Calculated properties

a Si dangling bond (backed by three Si) with added H near the interface of SiO2 on Si(001), 0.8 Å into the Si from interface 2
functional: hybrid DFT (HSE06)
remark: one site in one model; a lower structure may be missing; this method missed its lab check
passivation reaction energy referenced to molecular H₂ (EF at Si mid-gap, negative = exothermic): -1.15 eV